DFT results

HSE predicts that K3InBr4 in I4/mmm, no. 139 has a calculated minimum direct energy gap of 3.00 eV.
r²SCAN+rVV10 predicts that Ca3AlP3 in Pnma has a calculated minimum direct energy gap of 1.15 eV.
GGA-PBE predicts that Li10Be2O7 in P-1, no. 2 has a calculated minimum direct energy gap of 4.86 eV.
HSE gives TlSiTe2 in I-42m a calculated minimum direct energy gap of 1.84 eV.